Formula  Symmetry  Case  Method  Remark  Result  measured
BaAg2Ga3  P6/mmm  -  vdW-DF3-opt1  -  computed band gap 0.00 eV  -
cubic LaKCs2I6  Fm-3m  -  DFT-PBEsol  doubtful  hole mass (harmonic mean over directions) 1.302 m_e  -
monoclinic CuF3  C2/m  -  r2SCAN+D3(BJ)  -  lowest optical phonon at the zone centre (negative if imaginary) 163.8 cm⁻¹  -
monoclinic Zn3PbSe2STe  Cm  -  DFT-r2SCAN  without LO-TO splitting  top optical phonon 274 cm⁻¹  -
monoclinic BiSbAlS4Br  Cm  -  r2SCAN+D3(BJ)  without LO-TO splitting  top optical phonon 369 cm⁻¹  -
3R-MoSe2  R3m  +2.4% biaxial strain in the (0001) plane  DD-RSH-CAM  -  computed smallest direct gap 1.596 eV  unstrained MoSe2 (P63/mmc): smallest direct gap = 1.57 eV (300 K, A exciton transition energy, exciton binding not added)
MgSc2SnN4  I-42m  -  PET-OMat-S (machine-learned potential)  without LO-TO splitting  top optical phonon 610 cm⁻¹  -
tetragonal Be2SSe  P-4m2  +2% biaxial strain in the (100) plane  PET-OMAD-S+D3(BJ) (machine-learned potential)  -  mean lattice thermal conductivity at 300 K 84.52 W/(m K); lattice thermal conductivity across the c axis at 300 K 94.85 W/(m K); lattice thermal conductivity along the c axis at 300 K 63.86 W/(m K); mean lattice thermal conductivity at 300 K with a single isotope of each element 114.9 W/(m K)  -
tetragonal AlCaBa2  P4mm  on the lattice of Sr2CaAl  DFT-HSE06  -  computed band gap 0.00 eV  -
MnO  P63mc  on the lattice of CdO  r2SCAN+SOC  -  net moment 2.50 μB per atom  -
β-MoGe2  -  -  DFT (LDA)  -  lowest optical phonon at the zone centre (negative if imaginary) 195.1 cm⁻¹  -
tetragonal Ru2ZnB2  P4/mbm  -  MACE-MPA-0 (machine-learned potential)  -  lowest optical phonon at the zone centre (negative if imaginary) 80.84 cm⁻¹  -
cubic Ru2Si  Fm-3m  at 8 GPa  MS1  -  volume 14.0 Å³ per atom  -
orthorhombic SnTi2PbO6  Amm2  -  DD-PBE0  -  computed band gap 2.58 eV  -
monoclinic Mg3Ca3N4  C2  -  MACE-MPA-0+D3(BJ) (machine-learned potential)  doubtful: the cell and its end members may not have kept one structure  energy of mixing from Ca3N2 and Mg3N2 in the R-3c structure 60.96 meV/atom  -
monoclinic FeCaOS  P21  +1.2% biaxial strain in the (100) plane  DFT-PBEsol  -  highest zone-centre vibration of the computed cell 568.5 cm⁻¹; largest spin moment on one atom 2.790 μB; energy relative to the unstrained cell 2.007 meV/atom; mean in-plane stress, positive in tension 1.607 GPa  -